Calculated properties

1. orthorhombic ordered Hf0.5Ti1.5Ru (space group Amm2, no. 38): r2SCAN meta-GGA average distance d_avg from Ti to the 14 nearest atoms 2.947 Å